crystal & symmetry & case & method & remark & formation energy from the elements [eV/atom] \\
\hline
NbTaO4 & Cm & sheet, 1 layer & LDA & doubtful: it includes the strain energy of another functional's geometry & -2.6 \\
orthorhombic Fe$_{2}$Cu$_{4}$PtNi & Amm2 & - & PBEsol & - & 0.0 \\
tetragonal CsAuI$_{2}$Cl & I4/mmm & - & PBE & - & -0.9 \\
monoclinic Mo$_{2}$Se$_{3}$Te & Cm & two-dimensional (2D) nanosheet, 1 layer & PBE & doubtful: it includes the strain energy of another functional's geometry & -0.6 \\
WTa2CN2 & Amm2 & - & PET-MAD-S 1.6 (machine-learned potential) & - & -0.9 \\
cubic Li$_{2}$AgSn & Fm-3m & - & MACE-MPA-0 (machine-learned potential) & - & -0.3 \\
tetragonal Na$_{2}$TaNbO$_{6}$ & P4/mmm & - & revPBE & - & -2.5 \\
WMoSTe3 & Pmc21 & sheet, 1 layer & rev-vdW-DF2 & - & -0.3 \\